Crystal & Space group & Case & Functional & Remark & γ$_{surf}$ [J m-2] \\
\hline
monoclinic Cd$_{2}$Si$_{2}$Sb$_{3}$P(210) slab & C2 & - & DFT-r2SCAN & - & 0.6 \\
orthorhombic Ga$_{2}$PbGeS$_{6}$(131) slab & Fdd2 & - & r2SCAN+rVV10 & - & 0.5 \\
Fe2Al9 & P21/c & (101) surface & DFT-r2SCAN & - & 1.3 \\
Cd2ZnS3 & Cmc21 & (010) surface & DFT-r2SCAN & - & 0.4 \\
trigonal IrAl$_{2}$O$_{6}$(01$\bar{1}$1) slab & P321 & - & DFT-r2SCAN & may be polar & 1.2 \\
rhombohedral Ga$_{3}$Co$_{4}$Ge(01$\bar{1}$2) slab & R3 & - & DFT-r2SCAN & - & 1.7 \\
MnTiO3 & Pnma & (121) surface & DFT-r2SCAN & - & 1.2 \\
hexagonal BiBaNa(10$\bar{1}$0) slab & P$\bar{6}$2m & - & DFT-r2SCAN & - & 0.6 \\
FeB-type thorium monosilicide(211) slab & - & - & DFT-PBEsol & - & 1.4 \\
tetragonal Sn$_{3}$Os$_{2}$(102) slab & P$\bar{4}$c2 & - & DFT-r2SCAN & may be polar & 1.4 \\
Mn3N & P6322 & (20-21) surface & DFT-r2SCAN & - & 1.6 \\
triclinic GaBaSi$_{5}$O$_{2}$N$_{7}$(001) slab & P1 & - & DFT-r2SCAN & may be polar & 2.3 \\